DFT-PBEsol run on CoAg2CuIn2 (#156) finished: density of states within about 0.2 eV of the Fermi level = 0.657 states/eV per atom, spin polarisation near the Fermi level = -45.71 %, largest spin moment on one atom = 0.766 μB
DFT-PBEsol run on LiFe3C (Pm-3m) finished: energy of formation = 0.09 eV per atom
DFT (r2SCAN) run on Al3Cu4 (#139), +1% uniaxial strain along [001], other dimensions held finished: density of states within about 0.2 eV of the Fermi level = 0.187 states/eV per atom, energy relative to the unstrained cell = 0.624 meV/atom, uniaxial stress, positive in tension = 1.861 GPa
RPA@r²SCAN run on GaBPAs (#160) finished: energy of formation = -0.06 eV per atom
DFT (r2SCAN) run on BaSr2Ti3O9 (#123), +1% biaxial strain in the (100) plane finished: energy relative to the unstrained cell = 2.493 meV/atom, mean in-plane stress, positive in tension = 3.539 GPa
MACE-MPA-0 (machine-learned potential) run on InGa5P2Sb4 (#156), at 4 GPa finished: volume = 26.1 Å³ per atom
HSE03 run on MnPtAu2 (#123) (remark: not the ground state) finished: density of states within about 0.2 eV of the Fermi level = 0.152 states/eV per atom, spin polarisation near the Fermi level = 0.77 %, largest spin moment on one atom = 4.544 μB
GAM run on Pd2Cu13 (#2), +3% biaxial strain in the (001) plane finished: density of states within about 0.4 eV of the Fermi level = 0.301 states/eV per atom
DFT (r2SCAN) run on Ni2Ti3Cu3Al2 (#6) finished: theoretical band gap = 0.00 eV
DFT (r2SCAN) run on InSe (#139), +1% biaxial strain in the (001) plane, other dimensions held finished: theoretical band gap = 0.00 eV [observed: unstrained InSe (γ): band gap 1.25 eV (direct, bulk)]
PET-MAD-S 1.6 (machine-learned potential) run on Pb2BeCd3Se6 (P3m1) finished: volume = 29.6 Å³ per atom
DFT (r2SCAN) run on SrZn2O3 (#71) finished: hole mass (harmonic mean over directions) = 1.039 m_e, shear modulus (Hill average) = 60.61 GPa, Young's modulus (Hill average) = 158.0 GPa, Poisson's ratio (Hill average) = 0.303, longitudinal speed of sound in a polycrystal = 5.986 km/s